Within PBEsol, Cd4SnTe5 [Imm2] (remark: doubtful) is found to have a mean electronic dielectric constant ε∞ of 9.578 and an orientationally averaged refractive index in the long-wavelength limit of 3.095.
ordered PtI0.5Br1.5 [No. 1] was studied in PBEsol (remark: doubtful), where its mean electronic dielectric constant ε∞ equals 8.704 and its orientationally averaged refractive index in the long-wavelength limit equals 2.950.
Within r²SCAN, ordered SrHf0.5Zr0.5O3 [No. 87] is found to have a mean electronic dielectric constant ε∞ of 4.165, an orientationally averaged refractive index in the long-wavelength limit of 2.041 and an optical birefringence (extraordinary minus ordinary) of 0.026.
Within EV93, CuBC4N4 [No. 215] (-4.5% uniaxial strain along [001], other dimensions held) is found to have a mean electronic dielectric constant ε∞ of 3.280, an orientationally averaged refractive index in the long-wavelength limit of 1.811 and an optical birefringence (extraordinary minus ordinary) of -0.037.
LaCS [No. 12] was studied in r²SCAN, where its mean electronic dielectric constant ε∞ equals 5.866 and its orientationally averaged refractive index in the long-wavelength limit equals 2.422.
Within PBEsol, HfTi2SiC4 [No. 156] (remark: doubtful) is found to have a mean electronic dielectric constant ε∞ of 18.21, an average lattice thermal conductivity at 300 K of 25.69 W/m-K, a lattice contribution to the thermal conductivity normal to the c axis at 300 K of 34.69 W/m-K, a lattice thermal conductivity κL along c at 300 K of 7.689 W/m-K, an orientation-averaged phonon thermal conductivity at 300 K for isotopically pure material of 26.65 W/m-K and an orientationally averaged refractive index in the long-wavelength limit of 4.267.
CsZnSbBrCl5 [No. 1] was studied in r²SCAN, where its mean electronic dielectric constant ε∞ equals 3.048 and its orientationally averaged refractive index in the long-wavelength limit equals 1.746.
Within PBEsol, CuAl3As2S2 [P-4m2] (remark: doubtful) is found to have a mean electronic dielectric constant ε∞ of 8.229 and an orientationally averaged refractive index in the long-wavelength limit of 2.869.
LiSiNO [No. 59] (on the lattice of LiTiNO) was studied in PBEsol, where its mean electronic dielectric constant ε∞ equals 4.559 and its orientationally averaged refractive index in the long-wavelength limit equals 2.135.
Within r²SCAN, NaAgLiRhH6 [P3m1] is found to have a mean electronic dielectric constant ε∞ of 3.701, an orientationally averaged refractive index in the long-wavelength limit of 1.924 and an optical birefringence (extraordinary minus ordinary) of -0.301.
MgIn2GeN4 [I-42m] was studied in r2SCAN+D3(BJ)-ATM (remark: doubtful), where its mean electronic dielectric constant ε∞ equals 6.026 and its orientationally averaged refractive index in the long-wavelength limit equals 2.455.
NaAg3ZrSe4 [No. 215] was studied in LDA, where its mean electronic dielectric constant ε∞ equals 5.930, its orientationally averaged refractive index in the long-wavelength limit equals 2.435 and its optical birefringence (extraordinary minus ordinary) equals 0.000.